DFT results

| compound | functional | shortest bond from adsorbate Ta to surface N [Å] | shortest bond from adsorbate Ta to surface Ta [Å] | shortest bond from adsorbate F to surface Ta [Å] | shortest bond from adsorbate N to surface Ta [Å] | longest Ta-F bond length within the adsorbate [Å] | Ta-N bond length within the adsorbate [Å] |
|---|---|---|---|---|---|---|---|
| Ta(NH)F2_ad on N-term. ε-TaN(10-11) | rev-vdW-DF2 | 2.08 | 2.72 | 2.18 | 2.19 | 2.04 | 2.03 |